First-principles data

Within r²SCAN+rVV10, a (152)-oriented surface of Mg₃Ga₂Sb₂TeSe₂ (space group Imm2, no. 44) is found to have a specific surface energy of 0.58 J m⁻². Ir₂Al₃ (space group Immm, no. 71) was studied in G0W0 from r²SCAN, where its excited-electron lifetime at 2 eV from one-shot GW equals 10.3 fs, its hot-electron inelastic mean free path at 2 eV calculated with G0W0 equals 6.4 nm, its hot-electron inelastic mean free path at 5 eV calculated with G0W0 equals 2.8 nm, its hot-hole lifetime at 2 eV (G0W0) equals 11.8 fs and its inelastic mean free path (IMFP) of 2 eV holes from G₀W₀ equals 4.7 nm. Within r2SCAN, BaGeSi (space group I4₁md, no. 109) (spin-orbit: if heavy) is found to have a logarithmic average phonon frequency ω_log in r2SCAN, including any spin-orbit correction of 13.6 meV, a clean-limit λ_L (r2SCAN, SOC-corrected where applicable) of 90 nm, a ξ_clean (r²SCAN, incl. spin-orbit coupling correction, if any) of 211 nm, a superconducting gap variation across the Fermi surface (r2SCAN, SOC-corrected where applicable) of 34 %, a λ_ep⟨(ħω)²⟩ in r²SCAN, including any correction for spin–orbit coupling of 179 meV² and a depairing critical current density in the clean limit of 6 MA/cm². Ca₂InO(OH)₃ (space group R3m, no. 160) was studied in HSE06, where its calculated minimum direct band gap equals 2.10 eV. Within a learned potential, Reuss's bound at 300 K, on a structure that the potential relaxed and DFT didn't, Ca₄Al₆O₁₂Te (space group I4̄3m, no. 217) is found to have a Reuss bulk modulus at room temperature from a machine-learning interatomic potential of 94.5 GPa. Within Boltzmann equation in the hybrid HSE06, KTl₂La₃Se₆ (space group P3̄m1, no. 164) (temperature: 300) is found to have an average κ_L at room temperature (HSE06, BTE) of 1.06 W/mK, a HSE06 Boltzmann-transport lattice thermal conductivity κ_l along the poorest-conducting direction at room temperature of 0.51 W/mK, a ratio of κ_L along the most conductive direction to that along the least conductive at room temperature (Boltzmann transport, HSE06) of 2.62, a HSE06 average phonon linewidth-to-frequency ratio at room temperature of 3.4 % and a wave-like tunneling fraction of κ_L at room temperature from the Boltzmann transport equation with HSE06 of 12.13 %. Within r²SCAN+rVV10, Na₃NbO₄ (space group I4̄3m, no. 217) is found to have a net magnetization of 0.00 μB/atom. Within r²SCAN+U, the (10-14) surface of MgNiO2 (space group R-3m) is found to have an ionisation energy of 4.98 eV. Nb₂V₄O₉ (space group P3̄c1, no. 165) (gap: HSE06, wavelength: 589, thickness: 30) was studied in r²SCAN+U with independent particles and HSE06's gap, where absorption reaches 1 per μm (remark: by direct transitions alone, 0.05 eV above the indirect gap), where its optical absorption edge taken at α = 1 μm⁻¹ equals 1.41 eV. HfGeSi (space group Cmcm, no. 63) was studied in r²SCAN+rVV10, from the Fermi surface, where its average plasma frequency ω_p equals 4.06 eV. Within PBEsol, Ta₂ZnC (space group P6₃/mmc, no. 194) is found to have a bulk modulus of 198 GPa. Within r²SCAN+rVV10, a (0001)-oriented surface of MgSn₃Se₄S₂Cl₂ (space group P3̄m1, no. 164) is found to have a specific surface energy of 0.11 J m⁻². Within r²SCAN+rVV10, Sr2Pr3As4Br (space group R-3m) is found to have a heat of formation of -1.79 eV/atom. Within r²SCAN+U, BaCu₂O₄ (space group Cmmm, no. 65) is found to have a shear modulus μ of 28 GPa and a Young modulus of 75 GPa. A (110)-oriented surface of MnCoSi₄ (space group C2/m, no. 12) (spin-paired calculation) was studied in r2SCAN, where its specific surface energy equals 1.70 J m⁻². Within G0W0 with spin-orbit coupling, Zr₂TiO₆ (space group Pbcn, no. 60) is found to have a calculated band gap of 5.33 eV. Within r2SCAN, the (101) surface of GeSi2O6 (space group C2/c) is found to have an ionisation energy of 8.38 eV. PbLuMn₂Te₈ (space group Amm2, no. 38) was studied in r²SCAN+rVV10, for the best-conducting or the mean polarisation, where its energy of the first plasmon for the polarisation of highest conductivity or averaged over polarisations equals 1.94 eV. Within perturbation theory (r²SCAN), GeAsTe (space group Pnna, no. 52) (temperature: 600, bands: hse06, carriers: electrons, doping: 19) is found to have an ε_∞ used in AMSET of 10.3. Sc₂TaB₆ (space group P6/mmm, no. 191) was studied in r2SCAN, where its bulk modulus equals 232 GPa. Within r2SCAN, a (210)-oriented surface of Ba₆PbO₈ (space group Fm3̄m, no. 225) is found to have a specific surface energy of 0.61 J m⁻². The (10-11) surface of GdYCu2O4 (space group P-3m1) was studied in r2SCAN, where its specific surface energy equals 1.08 J m⁻². Within r2SCAN, Zr₃Ta₂Sn₃ (space group P6₃/mcm, no. 193) is found to have a volume of 21.2 Å3/atom. Within HSE06, PtSnO4 (space group P2/c) is found to have a lattice contribution to the thermal conductivity at room temperature, maximum over all directions (Boltzmann transport, HSE06) of 50.30 W/mK.